First-principles data

compound; symmetry; system; functional; remark; surface energy σ [J/m2]
Au8CuGe2 (gold copper germanide); C2/m; (010) slab, 5.3 Å film; HISS; doubtful: it includes the strain energy of another functional's geometry; 0.8